| Formula | Symmetry | Case | Theory | Result |
|---|---|---|---|---|
| CuCr2O7 | P1 | metal: Li, role: cathode | r2SCAN+U | mean voltage with Li down to 1.5 V 2.89 V; capacity for Li down to 1.5 V 767 mAh/g; change of volume with Li down to 1.5 V 14 % |
| Cu<sub>3</sub>(PO<sub>4</sub>)<sub>2</sub> (copper(II) orthophosphate) | P-1 | - | r2SCAN meta-GGA | mean voltage with Li down to 1.5 V 3.29 V; capacity for Li down to 1.5 V 423 mAh/g; change of volume with Li down to 1.5 V 32 %; share of the capacity that fully reducing Cu could supply 100 % |
| Cu<sub>3</sub>(AsO<sub>4</sub>)<sub>2</sub> (copper(II) orthoarsenate) | P-1 | - | r2SCAN meta-GGA | mean voltage with Li down to 1.5 V 3.23 V; capacity for Li down to 1.5 V 343 mAh/g; change of volume with Li down to 1.5 V 29 %; share of the capacity that fully reducing Cu could supply 100 % |
| AgCs<sub>2</sub>F<sub>6</sub> | I4/mmm | - | r2SCAN meta-GGA | mean voltage with Li down to 1.5 V 4.64 V; capacity for Li down to 1.5 V 220 mAh/g; change of volume with Li down to 1.5 V 3 % |